Simulation summary

* CoMoCl₅ in C222₁, #20: r²SCAN+U+rVV10 largest atom-resolved magnetic moment 2.62 Bohr magnetons, saturation magnetisation μ_0M_s 0.00 T
* Al(OH)₃ in R3c, #161: r²SCAN+rVV10, from the elastic constants polycrystalline P-wave velocity V_P 7.08 km s⁻¹, polycrystalline transverse sound velocity 3.46 km s⁻¹, θ_D from the elastic constants C_ij 492 K
* M'-fergusonite HoTaO₄: DFT-PBE crystallographic density D_x 9.12 g/cm3, ΔE vs. competing phases -57 meV per atom
* Ba₃ThPo₂O₉ in P-3m1, #164: DFT-HSE06 calculated minimum direct energy gap 2.12 eV, crystallographic density D_x 7.48 g/cm3, ΔE vs. competing phases 60 meV per atom